Computed values

Q: What does r2SCAN+D3(BJ) give for GaInO3 in Cmc21, orthorhombic (+2% equibiaxial strain in (010), other strain components zero)?
A: The mean electron effective mass is 0.23 electron masses.

Task: estimate the r2SCAN+D3(BJ) result for Kr (krypton) in P63/mmc, hexagonal.
Answer: mean electron effective mass 0.46 electron masses
In the lab, Kr (solid, Fm-3m) shows an electron mass of 0.5 m_e (from Wannier series of methyl iodide impurity, impurity absorption spectra).